DFT results

| compound | space group | system | method | remark | result |
|---|---|---|---|---|---|
| clean Si(001)-2×1 | - | band of the P-H stretch of PH2 bonded to Si (2 modes per cell) at the reacting site after the step PH3(g) → PH2* + H* (at the two atoms of one dimer (bare Si and bare C)), 2.4 nm² cell | rev-vdW-DF2 | the product may have lower forms | harmonic wavenumber (intensity-weighted mean) 2258 cm-1 |
| quartz (SiO2) | P3221 | C_{Si}–V_{Si} complex, charge -4, C1 symmetry, local vibrational mode: the highest of 2, mainly a stretch of O-C | PBEsol at r2SCAN's lattice | its lab check passed, but had no case like this; the structure may be metastable in r2SCAN | harmonic wavenumber 1747 cm-1 |